{"formula": "tin hafnium titanium oxide (Sn2HfTiO6)", "sg": "Amm2", "case": "-2.4% uniaxial deformation along [001]", "xc": "PBEsol", "hole mass (harmonic mean over directions) [m_e]": 0.462, "energy relative to the unstrained cell [meV/atom]": 3.247, "uniaxial stress, positive in tension [GPa]": -3.069}
{"formula": "MgCdSe2", "sg": "P3m1", "xc": "LDA", "hole mass (harmonic mean over directions) [m_e]": 0.313}
{"formula": "barium titanium lead oxide (Ba2TiPbO6)", "sg": "P4/mmm", "xc": "SCAN", "hole mass (harmonic mean over directions) [m_e]": 1.323}
{"formula": "HgZn3Se2Te2", "sg": "Pmm2", "xc": "WC", "remark": "doubtful: the gap is so narrow that the bands may be inverted", "hole mass (harmonic mean over directions) [m_e]": 0.084}
{"formula": "scheelite NaReO4", "xc": "mBJ", "remark": "doubtful", "hole mass (harmonic mean over directions) [m_e]": 5.210}
{"formula": "TiSiC2", "sg": "P3m1", "xc": "LAK", "hole mass (harmonic mean over directions) [m_e]": 0.664}
{"formula": "SbBN2", "sg": "P-3m1", "xc": "r²SCAN+rVV10", "hole mass (harmonic mean over directions) [m_e]": 0.588}
{"formula": "Hf2ZrGeO8", "sg": "Cm", "case": "lattice parameters set to Hf2TiGeO8 values", "xc": "r²SCAN", "remark": "doubtful", "hole mass (harmonic mean over directions) [m_e]": 4.670}
{"formula": "barium strontium cadmium oxide (BaSrCdO3)", "sg": "Imm2", "xc": "PBEsol", "hole mass (harmonic mean over directions) [m_e]": 1.338}
{"formula": "scandium niobium oxide (ScNbO4)", "sg": "P-4m2", "case": "at 8 GPa", "xc": "rev-vdW-DF2", "hole mass (harmonic mean over directions) [m_e]": 1.174}
{"formula": "lead hafnium titanium oxide (Pb3HfTi2O9)", "sg": "Cmmm", "xc": "PBEsol+U", "remark": "doubtful", "hole mass (harmonic mean over directions) [m_e]": 0.457}
{"formula": "HfSnSi2O8", "sg": "I-4m2", "xc": "mBJ", "hole mass (harmonic mean over directions) [m_e]": 3.040}
{"formula": "ordered Mg0.5Zn0.5Cl2", "sg": "C2/m", "case": "ε_biax = +1.6% in the (100) plane, all other strains zero", "xc": "PBEsol+D3", "remark": "doubtful", "hole mass (harmonic mean over directions) [m_e]": 1.062}
{"formula": "titanium oxide (TiO2)", "sg": "I4_1/amd", "case": "lattice parameters set to HfO2 values", "xc": "GLLB-SC", "hole mass (harmonic mean over directions) [m_e]": 1.274, "expt.": "unstrained TiO2 (anatase, I41/amd): hole mass 0.8 m_e"}
{"formula": "scandium bismuth aluminum oxide (ScBiAl2O6)", "sg": "R3", "case": "+1.6% uniaxial deformation along [1-100], cell otherwise fixed", "xc": "PBE", "remark": "doubtful", "hole mass (harmonic mean over directions) [m_e]": 1.624}
{"formula": "Se2SiO6", "sg": "P21/c", "xc": "LDA", "hole mass (harmonic mean over directions) [m_e]": 2.708}
{"formula": "aluminum vanadium oxide (AlVO4)", "sg": "I-4m2", "xc": "PBEsol", "remark": "doubtful", "hole mass (harmonic mean over directions) [m_e]": 1.899}
{"formula": "magnesium cadmium zinc oxide (Mg3Cd2Zn3O8)", "sg": "P3m1", "case": "+3% uniaxial deformation along [1-100]", "xc": "PBE", "hole mass (harmonic mean over directions) [m_e]": 0.741, "energy relative to the unstrained cell [meV/atom]": 3.718, "uniaxial stress, positive in tension [GPa]": 3.136}
{"formula": "sodium molybdenum tungsten oxide (Na4MoWO8)", "sg": "F-43m", "case": "+1.2% uniaxial deformation along [110]", "xc": "PBEsol", "hole mass (harmonic mean over directions) [m_e]": 4.692, "energy relative to the unstrained cell [meV/atom]": 0.357, "uniaxial stress, positive in tension [GPa]": 0.873}
{"formula": "potassium scandium titanium oxide (KScTi2O6)", "sg": "P4/mmm", "xc": "PBE", "hole mass (harmonic mean over directions) [m_e]": 1.438}
{"formula": "GeP", "case": "sheet, +1% biaxial strain in its plane", "xc": "PBEsol", "hole mass (harmonic mean over directions) [m_e]": 0.897, "energy relative to the unstrained cell [meV/atom]": 1.877, "mean in-plane stress, positive in tension [N/m]": 0.949}
{"formula": "LiTl2Bi3Se6", "sg": "C2/m", "xc": "RPBE", "hole mass (harmonic mean over directions) [m_e]": 0.325}
{"formula": "Zn7S3Se2Te2", "sg": "Imm2", "xc": "PBE", "hole mass (harmonic mean over directions) [m_e]": 0.375}
{"formula": "Pb3ZrTi2O9", "sg": "Pmm2", "case": "+2% biaxial strain in the (100) plane, other dimensions held", "xc": "r²SCAN", "remark": "doubtful", "hole mass (harmonic mean over directions) [m_e]": 0.593}
{"formula": "potassium lanthanum tin oxide (KLaSn2O6)", "sg": "I-42m", "case": "-1.5% equibiaxial strain in (001)", "xc": "PBEsol", "hole mass (harmonic mean over directions) [m_e]": 1.372, "energy relative to the unstrained cell [meV/atom]": 5.575, "mean in-plane stress, positive in tension [GPa]": -4.310}
{"formula": "scandium vanadium chloride (ScVCl8)", "sg": "P2", "xc": "PBE+D3(BJ)", "remark": "doubtful", "hole mass (harmonic mean over directions) [m_e]": 1.963}
{"formula": "ScGe2TaO6", "sg": "Fm-3m", "case": "at 3 GPa", "xc": "TPSS", "remark": "doubtful", "hole mass (harmonic mean over directions) [m_e]": 1.552}
{"formula": "indium aluminum oxide (InAlO3)", "sg": "R3", "case": "+0.75% equibiaxial strain in (0001)", "xc": "LDA", "remark": "doubtful", "hole mass (harmonic mean over directions) [m_e]": 2.708}
{"formula": "GeSi2N4", "sg": "Pm", "case": "ε_biax = +1% in the (100) plane, all other strains zero", "xc": "PBEsol", "hole mass (harmonic mean over directions) [m_e]": 1.137, "mean in-plane stress, positive in tension [GPa]": 5.087}
{"formula": "ordered Zr0.25Ti0.75O2", "sg": "P2/m", "case": "ε_biax = +3% in the (100) plane, all other strains zero", "xc": "GFN1-xTB (tight binding)", "hole mass (harmonic mean over directions) [m_e]": 0.951, "energy relative to the unstrained cell [meV/atom]": 18.00, "mean in-plane stress, positive in tension [GPa]": 9.061}
{"formula": "ordered Si0.75Ge0.25O2", "sg": "Pmmm", "case": "+0.5% uniaxial deformation along [100]", "xc": "LDA", "hole mass (harmonic mean over directions) [m_e]": 1.253}
{"formula": "barium lead zirconium oxide (BaPbZr2O6)", "sg": "Cm", "case": "ε_biax = -2.25% in the (100) plane, all other strains zero", "xc": "PBEsol", "remark": "doubtful", "hole mass (harmonic mean over directions) [m_e]": 1.590, "energy relative to the unstrained cell [meV/atom]": 17.93}